Simulation summary

| crystal | symmetry | case | method | remark | result | experiment |
|---|---|---|---|---|---|---|
| Sc2Ge2S7 | C2/m | - | LAK | - | orientationally averaged effective hole mass (harmonic average) 0.701 mₑ | - |
| zinc blende Si₀.₅Ge₀.₅ | - | uniaxial [001] strain of -1% | PBEsol | - | orientationally averaged effective hole mass (harmonic average) 0.163 mₑ; strain energy 0.755 meV per atom; tension-positive uniaxial stress -1.082 GPa | - |
| C₆H₆N₂O₂ | Pna2₁, #33 | under 2 GPa pressure | PBEsol+D3 | doubtful | orientationally averaged effective hole mass (harmonic average) 4.427 mₑ | - |
| CsRbTeSe | P3m1, #156 | - | r²SCAN | - | orientationally averaged effective hole mass (harmonic average) 1.839 mₑ | - |
| Tl₂MnSiSe₄ | I4̄2m, #121 | - | HISS | - | orientationally averaged effective hole mass (harmonic average) 0.598 mₑ; largest local spin magnetic moment μ_spin 4.608 μB | - |
| C3H7NO2S | P212121 | - | rVV10 | doubtful | orientationally averaged effective hole mass (harmonic average) 4.944 mₑ | - |
| C₆N₆Te₃ | P2₁/m, #11 | - | HSE06+D3(BJ) | - | orientationally averaged effective hole mass (harmonic average) 0.626 mₑ | - |
| AgGaO₂ | Pna2₁, #33 | -0.5% biaxial strain parallel to (100) | PBEsol | doubtful: the gap is so narrow that the bands may be inverted | orientationally averaged effective hole mass (harmonic average) 6.105 mₑ | - |
| Mg₂Zn₂SiGeO₈ | Cm, #8 | under 16 GPa pressure | PBEsol | - | orientationally averaged effective hole mass (harmonic average) 1.684 mₑ | - |
| gaspéite (NiCO₃) | - | uniaxial [11̄00] strain of +1% | r²SCAN | not the ground state; doubtful | orientationally averaged effective hole mass (harmonic average) 1.687 mₑ | - |
| GaI₂ | Cm, #8 | - | optB88-vdW | doubtful | orientationally averaged effective hole mass (harmonic average) 1.170 mₑ | - |
| C₆H₁₀Cl₄N₄Pt | P1̄, #2 | under 1 GPa pressure | rVV10 | doubtful | orientationally averaged effective hole mass (harmonic average) 3.312 mₑ | - |
| C₁₂H₁₆Cl₄N₂O₆Pt | P1̄, #2 | under 8 GPa pressure | EV93 | doubtful | orientationally averaged effective hole mass (harmonic average) 2.601 mₑ | - |
| ScIn2Ga2N5 | Imm2 | - | PBEsol | - | orientationally averaged effective hole mass (harmonic average) 0.586 mₑ; Voigt–Reuss–Hill shear modulus 60.83 GPa; E_Hill 161.3 GPa; Poisson's ratio ν_H in the Hill approximation 0.326; longitudinal wave speed c_L in a polycrystal 6.294 km s⁻¹ | - |
| NaMnBi | P4/nmm, #129 | - | PBEsol | - | orientationally averaged effective hole mass (harmonic average) 0.255 mₑ; largest local spin magnetic moment μ_spin 4.053 μB | ordered moment = 4.58 μB (PbFCl type, for Mn, extrapolated to 0 K) |
| LuInPbCl6 | P312 | - | PBEsol | - | orientationally averaged effective hole mass (harmonic average) 1.759 mₑ | - |
| CN | Pnnm, #58 | under 4 GPa pressure | PBEsol | - | orientationally averaged effective hole mass (harmonic average) 0.648 mₑ | - |
| ordered GaTe₀.₂₅Se₀.₇₅ | Cm, #8 | - | rev-vdW-DF2 | - | orientationally averaged effective hole mass (harmonic average) 0.181 mₑ; energy per atom referenced to the Pm atomic arrangement -1.956 meV per atom | - |
| YSc₂Al₂N₅ | C2/m, #12 | +0.5% biaxial strain parallel to (001) | PBEsol | - | orientationally averaged effective hole mass (harmonic average) 0.462 mₑ; strain energy 0.726 meV per atom; mean in-plane normal stress in the tension-positive convention 2.338 GPa | - |
| Sr₂AuO₂I | R3̄m, #166 | - | MGGAC | doubtful | orientationally averaged effective hole mass (harmonic average) 6.818 mₑ | - |
| C₄H₆N₄O₃Se₂ | P1̄, #2 | (100)-plane biaxial strain: -2.4%, cell clamped out of plane | HISS | doubtful | orientationally averaged effective hole mass (harmonic average) 3.755 mₑ | - |
| Rb₂KAu₃Bi₂ | R3̄m, #166 | +3% [0001]/[112̄0] shear strain | WC | - | orientationally averaged effective hole mass (harmonic average) 0.374 mₑ | - |
| InAl5P2As4 | P3m1 | at 2 GPa | PBEsol | - | orientationally averaged effective hole mass (harmonic average) 0.274 mₑ | - |
| Sr₂GeO₄ | Fddd, #70 | uniaxial [100] strain of -0.8% | r²SCAN | doubtful | orientationally averaged effective hole mass (harmonic average) 1.839 mₑ | - |
| SrLu2HfO6 | R-3 | - | PBEsol | - | orientationally averaged effective hole mass (harmonic average) 3.150 mₑ | - |
| C₇H₅Br₂NO₂ | P1̄, #2 | uniaxial [001] strain of -1.5% | r2SCAN+D3(BJ) | - | orientationally averaged effective hole mass (harmonic average) 2.809 mₑ | - |
| HgMgSeTe | Pmn2₁, #31 | - | r²SCAN | - | orientationally averaged effective hole mass (harmonic average) 0.431 mₑ | - |
| CsInSe | P4/nmm | - | optB88-vdW | - | orientationally averaged effective hole mass (harmonic average) 1.164 mₑ | - |
| 1T-Sc2CCl2 | P-3m1 | - | PBEsol+U+SOC | doubtful: the result may have an error that comes from the set-up or the analysis | orientationally averaged effective hole mass (harmonic average) 1.054 mₑ | - |
| Ba₂AuO₂I | R3̄m, #166 | - | r²SCAN | doubtful | orientationally averaged effective hole mass (harmonic average) 4.598 mₑ | - |
| YLu₂NbO₇ | Cmcm, #63 | - | EV93 | - | orientationally averaged effective hole mass (harmonic average) 2.292 mₑ | - |
| ZrGe₂O₆ | P3̄1m, #162 | - | LDA | doubtful | orientationally averaged effective hole mass (harmonic average) 1.842 mₑ | - |